Crystal & Symmetry & System & Theory & Remark & E_mig for 3D diffusion [eV] \\
\hline
fluorite-type CaF2 & Fm-3m, cubic & migration of the silicon interstitial, q=+4 & r2SCAN meta-GGA & 8 of the search's elastic bands or relaxations gave no result, which could hide a lower path; r2SCAN's barrier changed by -0.53 eV from the smaller supercell to the larger, so it may not be converged in the cell's size; Not every hop of the path was converged in the final supercell; The lowest form's or the saddle's largest moves, in the smaller cell and then in HSE06, add up to over 0.8 Å, so HSE06's value is less sure & 1.82 \\